First-principles data

Within r2SCAN, YbPd3B (Pm-3m) is found to have an occupation n_5d per Yb atom of 1.6, an Yb 5d-band center vs. EF (occupied states) of -3.75 eV, an occupation n_4f per Yb atom of 13.6, an Yb 4f-band center vs. EF (occupied states) of -0.74 eV, an occupation n_4d per Pd atom of 9.2 and a Pd 4d-band center vs. EF (occupied states) of -3.66 eV.

Within r2SCAN, TaNb2Mo5 (I4/mmm) is found to have a volume per atom of 16.4 Å^3/atom.

Within r2SCAN, Y2Mn4Ga3C3 (C2) is found to have a ρλ along the worst axis of 80.3 ×10⁻¹⁶ Ω m² and a degree of spin polarization of the current of 11 %.

Within r2SCAN, Zr5Sn2C3 (R-3m) is found to have an occupation n_4d per Zr atom of 2.9, an occupation n_5s per Sn atom of 1.4, a Sn 5s-band center vs. EF (occupied states) of -7.67 eV, an occupation n_5p per Sn atom of 2.8, a Sn 5p-band center vs. EF (occupied states) of -3.00 eV and an occupation n_2p per C atom of 3.3.

TiNi6Ga (P4/mmm) was studied in r2SCAN, where its average Bader volume of Ti equals 8.8 Å3, its average Bader volume of Ni equals 11.6 Å3 and its average Bader volume of Ga equals 11.0 Å3.

YRh2P2 (P4/nmm) was studied in r2SCAN, where its real dielectric function ε1(633 nm) equals 2.2 and its imaginary dielectric function ε2(633 nm) equals 17.

Within r2SCAN, Pd15CuIn4 (P4/mmm) is found to have a Pd 4d contribution to N(EF) in states per eV per Pd atom of 0.71, a Cu 3d contribution to N(EF) in states per eV per Cu atom of 0.16, an In 5s contribution to N(EF) in states per eV per In atom of 0.15 and an In 5p contribution to N(EF) in states per eV per In atom of 0.14.

Within r2SCAN+U+rVV10, CsTlNiBr4 (P21/m) is found to have a heat of formation of -1.12 eV per atom.